Simulation summary

* the aqueous cleavage of the Si-O bond of Si(OH)3-OSi(OH)3 (a cluster model of SiO2) by water, 1 further explicit water, in pure water, associative path: PBE0-D3(BJ)/SMD//B3LYP-D4 (remark: this method missed its lab check) Gibbs free energy of the reactant complex relative to the separated reactants at 25 °C -2.0 kJ/mol, ΔG_TS1 relative to the sum of the isolated reactants (Si–O bond making, T = 25 °C) 60.7 kJ/mol, free energy ΔG of the reaction intermediate referenced to infinitely separated reactants (adduct, 25 °C) 59.2 kJ/mol, G(TS2) − ΣG(isolated reactants) for Si–O bond breaking with 2 H transfers at 25 °C 104.3 kJ/mol, ΔG_PC relative to isolated reactants (T = 25 °C) 14.8 kJ/mol
* the aqueous cleavage of the Si-N bond of Si(NH2)2(OH)-NHSiH3 (a cluster model of silicon nitride) by F⁻, 3 further explicit waters, etchant at 1 mol/L, associative path: ωB97M-V/C-PCM//B3LYP-D4 (remark: this method missed its lab check) Gibbs free energy of the reactant complex relative to the separated reactants at 25 °C 28.7 kJ/mol, ΔG_TS1 relative to the sum of the isolated reactants (Si–F bond making, T = 25 °C) 53.3 kJ/mol, ΔG(INT1, adduct) at 25 °C relative to separated reactants 33.9 kJ/mol, relative Gibbs energy of TS2 (hydrogen transfer, 25 °C, separated reactants as zero) 74.9 kJ/mol, G_rel of intermediate 2 (adduct, 25 °C, reference: reactants at infinite separation) 69.0 kJ/mol, Gibbs energy of the third activated complex (breaking of the Si-N bond and transfer of H) minus that of the separated reactants at 25 °C 70.3 kJ/mol
* Ga(OH)2(H2O)–NHGa(OH)2(H2O) + H3O⁺(aq) (Ga–N acid hydrolysis, GaN cluster model), 3 additional explicit water molecules, 1 M etchant, hydrolysis: ωB97M-V/C-PCM//B3LYP-D4 (remark: this method missed its lab check; includes the metal's uptake of water; the metal may hold too few waters; forms with a further bridge, which can be much lower, were left out) Gibbs free energy of the reactant complex relative to the separated reactants at 25 °C -23.4 kJ/mol, Gibbs free energy of activation for Ga–N bond cleavage at 25 °C relative to the separated reactants 33.8 kJ/mol, ΔG_PC relative to isolated reactants (T = 25 °C) -51.0 kJ/mol
* aqueous etching reaction in which HF acts with ethanoic acid to split the Si–N bond of Si(OH)3-N(SiH3)2 (a model cluster for Si3N4), 1 M pre-complexed etchant, +3 explicit H2O, associative route: ωB97M-V/C-PCM//B3LYP-D4 (remark: this method missed its lab check) Gibbs free energy of the reactant complex relative to the separated reactants at 25 °C 26.1 kJ/mol, ΔG_TS1 relative to the sum of the isolated reactants (Si–F bond making, T = 25 °C) 62.4 kJ/mol, ΔG(INT1, adduct) at 25 °C relative to separated reactants 31.3 kJ/mol, ΔG‡ of TS2 (2 H transfers) measured from the separated reactants at 25 °C 71.8 kJ/mol, G_rel of intermediate 2 (adduct, 25 °C, reference: reactants at infinite separation) 13.7 kJ/mol, Gibbs free energy of TS3 (Si-N bond cleavage) relative to the separated reactants at 25 °C 24.5 kJ/mol
* aqueous Ge–H oxidation of germanium, modeled as a Ge(GeH3)(OH)2-H cluster, with H2O2 as the oxidant, extra explicit H2O: 3, etchant: 1 mol/L, mechanism: one-step oxidation: ωB97M-V/C-PCM//B3LYP-D4 (remark: this method missed its lab check) Gibbs free energy of the reactant complex relative to the separated reactants at 25 °C 14.8 kJ/mol, ΔG_PC relative to isolated reactants (T = 25 °C) -364.9 kJ/mol
* the aqueous cleavage of the Si-O bond of Si(OSiH3)2F-OSiH3 (a cluster model of SiO2) by water (helped by H2SO4), 3 further explicit waters, etchant at 1 mol/L, its parts already together, associative path: ωB97M-V/C-PCM//B3LYP-D4 (remark: this method missed its lab check) Gibbs free energy of the reactant complex relative to the separated reactants at 25 °C 32.5 kJ/mol, ΔG_TS1 relative to the sum of the isolated reactants (Si–O bond making, T = 25 °C) 65.8 kJ/mol, ΔG(INT1, adduct) at 25 °C relative to separated reactants 62.6 kJ/mol, ΔG‡ of TS2 (2 H transfers) measured from the separated reactants at 25 °C 81.4 kJ/mol, G_rel of intermediate 2 (adduct, 25 °C, reference: reactants at infinite separation) 62.1 kJ/mol, Gibbs free energy of TS3 (Si-O bond cleavage) relative to the separated reactants at 25 °C 65.1 kJ/mol
* wet-chemical Si-H bond oxidation by aqueous H2O2 in a SiH2(GeH3)-H cluster representing SiGe, microsolvated by 3 additional H2O, c(etchant) = 1 mol/L, oxidation in multiple steps: DLPNO-CCSD(T)/CBS//B3LYP-D4 plus ωB97M-V/SMD solvation (remark: this method missed its lab check) Gibbs free energy of the reactant complex relative to the separated reactants at 25 °C 30.7 kJ/mol, free energy ΔG of the reaction intermediate referenced to infinitely separated reactants (adduct, 25 °C) 118.3 kJ/mol, ΔG(isolated reactants → TS2) at 25 °C (H-O forms while Si-H and O-O break in TS2) 140.9 kJ/mol, ΔG_PC relative to isolated reactants (T = 25 °C) -399.6 kJ/mol
* Si–Si oxidation by HO2⁻(aq) in silicon modeled as the SiH2(OH)-SiH2OH cluster, microsolvated by 3 additional H2O, c(etchant) = 1 mol/L, oxidation in multiple steps: LC-ωPBE-D3(BJ)/SMD//B3LYP-D4 (remark: this method missed its lab check) Gibbs free energy of the reactant complex relative to the separated reactants at 25 °C -15.8 kJ/mol, ΔG_TS1 relative to the sum of the isolated reactants (Si–O bond making, T = 25 °C) 11.6 kJ/mol, free energy ΔG of the reaction intermediate referenced to infinitely separated reactants (adduct, 25 °C) -5.8 kJ/mol, second transition-state free energy at 25 °C for silicon–oxygen bond formation with hydrogen transfer and cleavage of the Si–Si and O–O bonds, referenced to infinitely separated reactants 42.2 kJ/mol, ΔG_PC relative to isolated reactants (T = 25 °C) -578.3 kJ/mol
* the aqueous cleavage of the Si-O bond of Si(OSiH3)2(CH3)-OSiH3 (a cluster model of a low-k organosilicate) by water, 3 further explicit waters, in pure water, associative path: DLPNO-CCSD(T)/CBS//B3LYP-D4 plus ωB97M-V/SMD solvation (remark: this method missed its lab check) Gibbs free energy of the reactant complex relative to the separated reactants at 25 °C 28.5 kJ/mol, relative Gibbs free energy of TS1 (Si-O bond forming and 2 H transfers, 25 °C, separated reactants set to zero) 128.6 kJ/mol, ΔG(INT1, adduct) at 25 °C relative to separated reactants 119.3 kJ/mol, G_rel of intermediate 2 (adduct, 25 °C, reference: reactants at infinite separation) 106.5 kJ/mol, ΔG of TS3 vs. separated reactants (Si-O bond breaking, 3 H transfers, 25 °C) 122.9 kJ/mol, ΔG_PC relative to isolated reactants (T = 25 °C) 35.8 kJ/mol
* Si-Si cleavage reaction between F⁻(aq) and the Si(SiH3)2(OH)-SiH3 cluster model of silicon, 2 additional explicit H₂O, etchant at 1 mol L⁻¹, associative reaction path: r²SCAN-D4/SMD//B3LYP-D4 (remark: this method missed its lab check) Gibbs free energy of the reactant complex relative to the separated reactants at 25 °C -5.4 kJ/mol, ΔG_TS1 relative to the sum of the isolated reactants (Si–F bond making, T = 25 °C) 32.7 kJ/mol, ΔG(INT1, adduct) at 25 °C relative to separated reactants 22.3 kJ/mol, free energy of the second transition state (Si–Si bond breaking) with respect to the isolated reactants at 25 °C 48.0 kJ/mol, ΔG(IM2) relative to isolated reactants (bond cleaved, new group on central atom, T = 25 °C) 38.3 kJ/mol, ΔG_PC relative to isolated reactants (T = 25 °C) -63.5 kJ/mol
* tin silicate model compound Si(OH)3-OSn(OH)3 undergoing Si–O cleavage by H3PO4 in aqueous medium, 3 additional explicit H₂O, etchant at 1 mol L⁻¹, associative reaction path: ωB97M-V/C-PCM//B3LYP-D4 (remark: this method missed its lab check; includes the metal's uptake of water; the metal may hold too few waters; forms with a further bridge, which can be much lower, were left out) Gibbs free energy of the reactant complex relative to the separated reactants at 25 °C -42.2 kJ/mol, ΔG_TS1 relative to the sum of the isolated reactants (Si–O bond making, T = 25 °C) -7.7 kJ/mol, ΔG(INT1, adduct) at 25 °C relative to separated reactants -16.5 kJ/mol, relative Gibbs energy of TS2 (hydrogen transfer, 25 °C, separated reactants as zero) -2.6 kJ/mol, G_rel of intermediate 2 (adduct, 25 °C, reference: reactants at infinite separation) -9.8 kJ/mol, Int3 adduct free energy vs. free reactants (25 °C) 7.7 kJ/mol
* aqueous-phase oxidation of Si(GeH3)3-GeH3 (a model cluster for SiGe) with H2O2 at the Si-Ge bond, microsolvated by 3 additional H2O, c(etchant) = 1 mol/L, oxidation in multiple steps: LC-ωPBE-D3(BJ)/SMD//B3LYP-D4 (remark: this method missed its lab check) Gibbs free energy of the reactant complex relative to the separated reactants at 25 °C 29.3 kJ/mol, relative Gibbs free energy of TS1 (Si-O bond forming and 2 H transfers, 25 °C, separated reactants set to zero) 117.6 kJ/mol, free energy ΔG of the reaction intermediate referenced to infinitely separated reactants (adduct, 25 °C) 118.5 kJ/mol, ΔG(isolated reactants → TS2) at 25 °C (Ge-O forms while Si-Ge and O-O break in TS2) 156.5 kJ/mol, ΔG_PC relative to isolated reactants (T = 25 °C) -375.2 kJ/mol